Simulation summary

We ran LAK ΔSCF on r2SCAN geometries on an N atom (bonded to 6 Ti at 2.10 to 2.17 Å; 3.0 Å from the defect's centre; 2.1 Å into the electrode from the electrode's outer plane) at O on N's site (4.3 Å into the electrode from the electrode's outer plane) in a stack of amorphous Al2O3 capacitor with TiN(001) electrodes and 5.2 excess O atoms per nm² (remark: atoms' shifts narrowly missed their lab check; one small model of the interface; the stack has a lower, rebuilt form) and found that its N 1s core-electron binding energy (CEBE) from the Fermi level, with one-line calibration to experiment is 397.12 eV and its N 1s core-level shift relative to the mean binding energy inside the defect-free electrode is -0.12 eV. When the aqueous cleavage of the Ta-O bond of TaO(OH)2-OTaO(OH)2 (a cluster model of Ta2O5) by H2O2 (keeping its O-O bond) (3 further explicit waters, etchant at 1 mol/L, a path on which the metal first binds the new group) is calculated with ωB97M-V/SMD//B3LYP-D4 (remark: this method missed its lab check; in ωB97M-V/SMD it lies below a neighboring minimum, so is no barrier from that side; includes the metal's uptake of water; the metal may hold too few waters; forms with a further bridge, which can be much lower, were left out), the ΔG(separated reactants → TS2) at 25 °C (H transfer) is -90.8 kJ/mol. We ran HSE06-D3(BJ)//r2SCAN+rVV10 on the reaction O-ZnMe* + H2O → O-Zn(OH)* + CH4 (co-reactant's ligand exchange; following O-H* + ZnMe2 → O-ZnMe* + CH4; the grafted Zn is bonded to one O and one OH of the surface) on hydroxylated rutile SnO2(110), with 4.7 terminal OH and 4.7 bridging OH per nm² (1.29 nm² cell) (remark: not checked against measurements; other bonds change too; sensitive to the slab's thickness) and found that its energy of the separated products relative to the separated reactants is -0.87 eV, its product-complex energy relative to the separated reactants (products adsorbed, not yet desorbed) is -1.14 eV and its ΔE_des of the gaseous product is 0.27 eV. We ran PBEsol on r2SCAN geometries on one impact of a neutral 25 eV Kr atom on pristine tungsten (110) surface (normal incidence, impact parameter 0.87 Å to a topmost W and 0.84 Å to a second W 2.1 Å below the top, T = 0 K, at maximum force on the projectile) (remark: not checked against measurements; one trajectory, not a mean) and found that its E_pot − E_pot(slab at rest, projectile at ∞) is 14.15 eV. We ran HSE06+D3(BJ) on an interstitial H atom close to the interface of amorphous SiO2 with single-layer MoS2 (site 0.4 Å deep in the MoS2 monolayer from interface 1, bound to 1 O (charge +1) or to 1 S (charge -1)) (remark: one site in one model; this method missed its lab check) and found that its isotropic part of the 95Mo hyperfine tensor at the atom with the largest spin, charge state 0 is 39.7 MHz. When the gas-phase oxidative addition TaHCp2 + HF → TaH2Cp2F is calculated with r2SCAN-D4//ωB97X-D3(BJ) (remark: the same calculation in ωB97M-V missed its lab check on activation energies; strong spin-orbit coupling is left out), the H(TS) − H(separated reactants) at 298 K on the singlet (S = 0) surface is -34.9 kJ/mol. We ran r2SCAN ΔSCF on r2SCAN+rVV10 geometries on a surface O atom (bonded to Zn, and to W of the adsorbate; 0.2 Å above the adsorbate-free surface's top heavy atom) beside the adsorbed product of the step O-H* + WF6 → O-WF5* + HF on hydroxylated wurtzite ZnO(10-10) with 3.0 terminal OH, 3.0 bridging OH and 3.0 H2O per nm² (surface coverage 0.75 nm⁻²) (remark: its lab check passed, but had no case like this; the product may have lower forms; less sure, as electrons probably drifted into a level that the hole pulls down) and found that its BE(O 1s) relative to E_vac of the surface prior to adsorption (single-line experimental calibration) is 536.60 eV, its XPS chemical shift of O 1s from the substrate component is 1.65 eV and its final-state contribution to the O 1s core-level shift relative to the substrate peak is 0.50 eV. We ran rev-vdW-DF2 on the band of the wag of NH2 bonded to Hf and N (mixed with the N-N stretch of NH2 bonded to Hf and N; one mode per cell) at the reacting site after the step N-HfCl3* + N2H4 → N-HfCl2(NHNH2)* + HCl (earlier: HfCl4 binds at N-H and loses Cl as HCl) on β-Si3N4(0001) with 6.0 NH2/nm² and 6.0 NH/nm² (cell area 1.5 nm²) (remark: not checked against measurements; the product may have lower forms) and found that its absolute IR intensity A per cell (E-field perpendicular to the surface) is 14 km/mol.